[r2SCAN + Boltzmann transport with a constant mean free path] Ir2La3 (#148), r²SCAN geometry (remark: this method missed its lab check; the structure isn't fully relaxed): Hall carrier concentration n_H at 295 K (from the magnitude of the mean R_H) = 1.26 ×10²² cm⁻³, μ_H/λ at 295 K (mean free path λ in nm) = 1.69 cm2/V·s